Simulation summary

r2SCAN gives TmFe4Ge2 (Pnnm) a Vzz(Ge) of 1.92 ×10²¹ V/m², a Ge-site field-gradient asymmetry parameter of 0.77, a magnitude of e²qQ/h at the Ge site of 9.10 MHz and a position of the highest-frequency peak in the germanium NQR spectrum of 1.44 MHz.